First-principles data

When the recoil ejection of F from the surface of hydroxylated monoclinic HfO2(001), with 7.6 bridging OH per nm², then modified (added HF: 0.9 per nm²) (kick along the outward normal to the F atom, which has 1 F-Hf bond to the surface and lies 0.08 Å below the highest atom, 1.06 nm² cell at 0 K) is calculated with RPBE on r²SCAN geometries (remark: not checked against measurements), the frozen-atom removal energy (to take neutral F far away with every atom frozen) is 6.78 eV.